With transition-state theory on rev-vdW-DF2//r2SCAN+rVV10, we obtain for the etch step (*Si)2(*SiH)SiI + HI(g) → (*Si)(*SiH)SiI2 + *SiH (HI breaking the Si-Si back bond) on hydrogen-passivated Si(100)-2×1 surface with one hydrogen atom on each dimer atom (A_cell = 1.18 nm²) (remark: r2SCAN+rVV10 missed its lab check on barriers; a lower path may exist) a log10 of the forward rate per vacant site (s⁻¹) from the gas at a reactant partial pressure of 1 Torr and 25 °C of -17.6, a log10 of the forward rate per vacant site (s⁻¹) from the gas at a reactant partial pressure of 1 Torr and 250 °C of -8.8, a log10 of the forward rate per vacant site (s⁻¹) from the gas at a reactant partial pressure of 1 Torr and 600 °C of -4.1, a base-10 logarithm of the first-order rate constant in s⁻¹ for reaction of the adsorbed reactant at 25 °C of -11.1 and a base-10 logarithm of the first-order rate constant in s⁻¹ for reaction of the adsorbed reactant at 250 °C of -1.1.
With DD-PBE0 on HSE06 geometries, we obtain for an Y vacancy defect neighboring a F substitutional on O in cubic Y2O3 (charge -1, spin 1/2, on the Y site with 6 O at a mean 2.28 Å, about C1 symmetry, nucleus: O with 4 Y at 2.27 to 2.37 Å, 2.76 Å from the atom with the most spin) (remark: this charge is never the stable one) a ¹⁷O Fermi contact term of -5.96 MHz, an anisotropic ¹⁷O hyperfine coupling constant b (A∥ = a + 2b) of -6.87 MHz, a ¹⁷O quadrupole coupling constant of -0.54 MHz and a spin density integrated over the atom's Voronoi cell of 0.037 electrons.
Calculations on the reaction Nb-O + CH3OH → Nb-OCH3 + H-O of one molecule with one Nb-O bond in Nb2O5 (amorphous) (one representative bond, d(Nb–O) = 2.15 Å, forming ∠Nb–O–Nb = 118° and 131°, attacked Nb bound to 6 O, leaving O to 3 Nb) with transition-state theory on r2SCAN+rVV10 (remark: not checked against measurements; a learned potential made the glass; other bonds change too; includes the molecule's move from another atom, where it may react more easily; the attacked bond doesn't fully break; no tunnelling or back reaction) yield a log10(A/s⁻¹) at 25 °C (ZPE term included in A) of 13.5, a log10(A/s⁻¹) at 400 °C (ZPE term included in A) of 13.3 and a log10(A/s⁻¹) at 900 °C (ZPE term included in A) of 13.2.
Calculations on a vanadium substitutional on Mo in rhombohedral MoS2 (Δμi = 0 for all elements, relative to the elemental phases) with r2SCAN+rVV10 with HSE06 band edges (remark: not checked against measurements) yield an E_form (EF at midgap) of -0.53 eV and a lowest-formation-energy charge state at midgap of -1 e.
Calculations on an O vacancy defect neighboring a C substitutional on O in β-Ga2O3 (first O site 3-coordinate by Ga, mean 1.91 Å, second O site 4-coordinate by Ga, mean 2.01 Å, spin-only moments 1 μB (charge -1) and 0 μB (charge -2), charge -2 in a higher-lying local minimum) with HISS (remark: one charge is never the lowest (negative U); such barriers missed their lab check, and real ones can be far lower) yield a classical electron capture barrier at charge -1 from the configuration coordinate diagram of 0.05 eV and an activation barrier for capture of an electron at charge -1, Marcus model of 0.05 eV.
Calculations on SiHCl3* → SiHCl2* + Cl* on F-precovered, Si-terminated tetragonal MoSi2(112) (14.5 F/nm²) (slab cell with a surface area of 1.24 nm²) with optB88-vdW//rev-vdW-DF2 (remark: not checked against measurements; the surface itself rearranges; the layer rearranges into a higher form than its reference, and a lower one may exist; an adsorbed state may be short-lived; the layer has a lower arrangement that the search missed; may include a further rebuilding of the surface) yield an energy of reaction with all species adsorbed separately of 0.65 eV.
With r2SCAN with a full core hole, we obtain for an O atom (neighbours Ga at 1.82 Å (which has 4 O), Ga at 1.94 Å (5 O), Ga at 1.96 Å (5 O); 2.17 Å from the defect) at an O vacancy (charge +2; the missing O was bonded to 2 In and 1 Ga; nearest metals Ga at 2.1 Å, In at 2.2 Å, In at 2.4 Å, Ga at 2.9 Å and Ga at 3.4 Å) in amorphous oxide of In and Ga in the atomic ratio 1:2 (convolved with a 1 eV broadening function, energies calibrated on the observed peak of ZnO) (remark: not checked against measurements; a learned potential made the glass) a cross section at the 1st of 3 maxima in the O K-edge NEXAFS spectrum of 1.32 Mb, an O K-edge XAS peak cross-section (peak 2 of 3) of 0.93 Mb and a σ_abs at the 3rd of 3 O K-edge peaks of 0.43 Mb.
With r2SCAN, we obtain for an O atom (bonded to 1 In and 2 Ga; to 2 In and 1 Ga without the defect; 3.95 Å from the defect) at an O vacancy (charge 0; the missing O was bonded to 4 In; nearest metals In at 1.7 Å, In at 1.9 Å, In at 2.3 Å, In at 2.4 Å and Ga at 3.5 Å) in amorphous oxide of In and Ga in the atomic ratio 2:1 (remark: such values missed their lab check; a learned potential made the glass; it may ionize in a larger cell; the sign means little, as η is near 1) a C_Q(¹⁷O) of 4.43 MHz and an electric-field-gradient (EFG) asymmetry η of 0.94.
With ωB97M-V without VV10//ωB97X-D3(BJ), we obtain for gaseous Zr(NCO)(NMe2)3 (name: tris(dimethylamido)(isocyanato)zirconium) (remark: not checked against measurements) a static isotropic electronic polarizability α_iso of 25.7 Å³.
Calculations on the As-doped Σ3(110) twist grain boundary in bcc molybdenum (replacing the most tightly squeezed molybdenum atom, one solute atom for every 0.84 nm²) with r2SCAN (remark: this method missed its lab check) yield a segregation energy ΔE_seg from a bulk Mo substitutional site (negative if bound) of 0.06 eV.
Calculations on a Re substitutional on Cd in cadmoselite (CdSe) with DD-RSH-CAM yield an emission bandwidth at room temperature for hole capture by a center of charge 0 of 0.38 eV.
With PBEsol, we obtain for LiF (Fm-3m) (fully relaxed (111)[11-2] shear deformation) (remark: past the first instability in r2SCAN) a shear stress based on instantaneous area at a shear strain γ of 42% of 10.8 GPa, a shear stress based on instantaneous area at a shear strain γ of 45.5% of 10.6 GPa and a shear stress based on instantaneous area at a shear strain γ of 49% of 10.4 GPa.